Simulation summary

* CoMgO₆Te (P3̄1c, No. 163): r2SCAN+U magnitude of e²qQ/h at the O site 7.66 MHz, highest-frequency O NQR line 2.20 MHz
* AlNiSc₂ (P4/mmm, No. 123): r2SCAN ρλ figure of merit along the worst transport axis 34.6 ×10⁻¹⁶ Ω m²
* Fe₂NbS₃ (P2₁/m, No. 11): r2SCAN+rVV10 magnetic moment 0.8 μB per atom
* AgS₄Y₆ (Cmcm, No. 63): r2SCAN ρλ figure of merit along the worst transport axis 40.9 ×10⁻¹⁶ Ω m²